Calculations on Ta2CoAl3 (R-3m, rhombohedral) with r2SCAN+rVV10 yield a formation energy from the elements of -0.41 eV atom⁻¹. With r2SCAN, we obtain for Sn6S5Se (C2/m, monoclinic) a formation energy from the elements of -0.41 eV atom⁻¹. With SevenNet-0 (machine-learned potential), we obtain for MgLaAgSiGe (C2221, orthorhombic) a formation energy from the elements of -0.56 eV atom⁻¹. With AM05, we obtain for ZrTiZnN (P2/m, monoclinic) (remark: doubtful: it includes the strain energy of another functional's geometry) a formation energy from the elements of -1.10 eV atom⁻¹.